{"formula": "ordered GaAs0.5Sb0.5", "sg": "R-3m, rhombohedral", "xc": "hybrid DFT (HSE06)", "formation energy per atom [eV/atom]": 0.00}